r²SCAN gives a Ga atom (bonded to 4 O; 3.87 Å from the defect) at an O vacancy holding one H (charge +1; as H on metal; the missing O was bonded to 1 In and 3 Ga; nearest metals Ga at 2.0 Å, Ga at 2.3 Å, Ga at 2.4 Å, In at 2.5 Å and Ga at 3.7 Å) in non-crystalline InGaZnO₄ (remark: not checked against measurements; a learned potential made the glass; without the cell's charged background, about 0.2 eV higher per unit of positive charge; with the core hole its sign may differ) a Ga 1s XPS binding energy shift (initial-state approximation) referenced to the mean of all Ga sites in the defect-free film of 0.19 eV and an initial-state ΔBE(Ga 1s) vs. the same atom without the defect of 0.03 eV.